Simulation summary

We ran PBEsol+DMFT on Fe1 O6 Pb2 Zn1 [R3, no. 146] (+3% [0001] uniaxial strain, lateral dimensions fixed) and found that its maximum dynamically screened moment of a d shell in the paramagnetic state is 4.632 Bohr magnetons and its max. d-shell μ$_{inst}$ is 4.673 Bohr magnetons.
We ran PBEsol+DMFT on Co1 Ir1 Ru4 Si2 [P$\bar{4}$m2, no. 115] and found that its maximum dynamically screened moment of a d shell in the paramagnetic state is 0.790 Bohr magnetons, its max. d-shell μ$_{inst}$ is 1.595 Bohr magnetons and its quasiparticle mass renormalization is 1.610.
We ran PBEsol+DMFT on AlB2-type CrB2 [P6/mmm] (+2% biaxial strain in the (0001) plane) and found that its maximum dynamically screened moment of a d shell in the paramagnetic state is 0.701 Bohr magnetons, its max. d-shell μ$_{inst}$ is 2.000 Bohr magnetons and its quasiparticle mass renormalization is 1.700.
We ran PBEsol+DMFT on H2 Mn2 O3 [P$\bar{3}$m1, no. 164] (fixed H$_2$Zn$_2$O$_3$ cell) and found that its maximum dynamically screened moment of a d shell in the paramagnetic state is 4.840 Bohr magnetons and its max. d-shell μ$_{inst}$ is 4.855 Bohr magnetons.
When Mn3 O6 W1 [R$\bar{3}$, no. 148] (under uniaxial strain of -0.5% in the [11$\bar{2}$0] direction) is calculated with PBEsol+DMFT (remark: not the ground state), the maximum dynamically screened moment of a d shell in the paramagnetic state is 4.825 Bohr magnetons and the max. d-shell μ$_{inst}$ is 4.843 Bohr magnetons.
We ran PBEsol+DMFT on C1 V1 [P6$_3$/mmc, no. 194] (hexagonal wurtzite as starting point) and found that its maximum dynamically screened moment of a d shell in the paramagnetic state is 0.125 Bohr magnetons, its max. d-shell μ$_{inst}$ is 1.720 Bohr magnetons and its quasiparticle mass renormalization is 1.185.
We ran PBEsol+DMFT on Cr2 N4 Ti1 V1 [Cm, no. 8] (fixed Cr$_2$TiNbN$_4$ cell) and found that its maximum dynamically screened moment of a d shell in the paramagnetic state is 2.753 Bohr magnetons and its max. d-shell μ$_{inst}$ is 2.996 Bohr magnetons.
We ran PBEsol+DMFT on CuS [C2/c] and found that its maximum dynamically screened moment of a d shell in the paramagnetic state is 0.026 Bohr magnetons, its max. d-shell μ$_{inst}$ is 0.498 Bohr magnetons and its quasiparticle mass renormalization is 1.021.
When PdTaF6 [Fm-3m] (at 2 GPa) is calculated with PBEsol+DMFT, the maximum dynamically screened moment of a d shell in the paramagnetic state is 0.968 Bohr magnetons and the max. d-shell μ$_{inst}$ is 1.005 Bohr magnetons.
When γ-MnS [P6$_3$mc, no. 186] (external pressure of 1.5 GPa) is calculated with PBEsol+DMFT (remark: not the ground state), the maximum dynamically screened moment of a d shell in the paramagnetic state is 4.413 Bohr magnetons and the max. d-shell μ$_{inst}$ is 4.466 Bohr magnetons.
We ran PBEsol+DMFT on half-Heusler ErNiSb and found that its maximum dynamically screened moment of a d shell in the paramagnetic state is 0.000 Bohr magnetons and its max. d-shell μ$_{inst}$ is 0.952 Bohr magnetons.
We ran PBEsol+DMFT on S8 V1 W1 Zr2 [Pmm2, no. 25] and found that its maximum dynamically screened moment of a d shell in the paramagnetic state is 0.861 Bohr magnetons, its max. d-shell μ$_{inst}$ is 1.890 Bohr magnetons and its quasiparticle mass renormalization is 1.662.
We ran PBEsol+DMFT on Ir4 Mn5 [I4/mmm, no. 139] (external pressure of 3 GPa) (remark: not the ground state) and found that its maximum dynamically screened moment of a d shell in the paramagnetic state is 1.954 Bohr magnetons, its max. d-shell μ$_{inst}$ is 2.732 Bohr magnetons and its quasiparticle mass renormalization is 3.778.
When Cl1 Cu1 I1 [P$\bar{1}$, no. 2] (P$\bar{1}$ ordering, 54% unlike pairs) is calculated with PBEsol+DMFT, the maximum dynamically screened moment of a d shell in the paramagnetic state is 0.015 Bohr magnetons, the max. d-shell μ$_{inst}$ is 0.302 Bohr magnetons and the quasiparticle mass renormalization is 1.002.
When Al5 Fe1 Hf1 [P4/mmm, no. 123] is calculated with PBEsol+DMFT, the maximum dynamically screened moment of a d shell in the paramagnetic state is 0.182 Bohr magnetons, the max. d-shell μ$_{inst}$ is 1.634 Bohr magnetons and the quasiparticle mass renormalization is 1.181.
When Re2 S4 Se2 V1 [P3m1, no. 156] is calculated with PBEsol+DMFT, the maximum dynamically screened moment of a d shell in the paramagnetic state is 0.602 Bohr magnetons, the max. d-shell μ$_{inst}$ is 1.900 Bohr magnetons and the quasiparticle mass renormalization is 1.161.
When S1 Ta1 Te3 Ti1 [P3m1, no. 156] is calculated with PBEsol+DMFT, the maximum dynamically screened moment of a d shell in the paramagnetic state is 0.133 Bohr magnetons, the max. d-shell μ$_{inst}$ is 1.561 Bohr magnetons and the quasiparticle mass renormalization is 1.055.
We ran PBEsol+DMFT on Te4 V2 Zr1 [Cm, no. 8] and found that its maximum dynamically screened moment of a d shell in the paramagnetic state is 3.007 Bohr magnetons and its max. d-shell μ$_{inst}$ is 3.216 Bohr magnetons.
When Bi3 Ni1 Rh4 Sr2 [P$\bar{4}$m2, no. 115] is calculated with PBEsol+DMFT, the maximum dynamically screened moment of a d shell in the paramagnetic state is 0.419 Bohr magnetons, the max. d-shell μ$_{inst}$ is 1.154 Bohr magnetons and the quasiparticle mass renormalization is 1.570.
We ran PBEsol+DMFT on Ti3RuCoCu [I4/mmm] and found that its maximum dynamically screened moment of a d shell in the paramagnetic state is 0.506 Bohr magnetons, its max. d-shell μ$_{inst}$ is 1.635 Bohr magnetons and its quasiparticle mass renormalization is 1.456.
When Al4 Co8 Hf1 Nb3 [Pm$\bar{3}$m, no. 221] is calculated with PBEsol+DMFT, the maximum dynamically screened moment of a d shell in the paramagnetic state is 0.505 Bohr magnetons, the max. d-shell μ$_{inst}$ is 1.702 Bohr magnetons and the quasiparticle mass renormalization is 1.936.
We ran PBEsol+DMFT on Pt4 S1 Se9 V1 [P3m1, no. 156] and found that its maximum dynamically screened moment of a d shell in the paramagnetic state is 1.669 Bohr magnetons, its max. d-shell μ$_{inst}$ is 2.253 Bohr magnetons and its quasiparticle mass renormalization is 2.594.
When Co1 Ni1 P2 Sr1 [F222, no. 22] (F222 site ordering) is calculated with PBEsol+DMFT, the maximum dynamically screened moment of a d shell in the paramagnetic state is 0.291 Bohr magnetons, the max. d-shell μ$_{inst}$ is 1.419 Bohr magnetons and the quasiparticle mass renormalization is 1.324.
We ran PBEsol+DMFT on Fe5Al6 [Immm] and found that its maximum dynamically screened moment of a d shell in the paramagnetic state is 1.630 Bohr magnetons and its max. d-shell μ$_{inst}$ is 2.133 Bohr magnetons.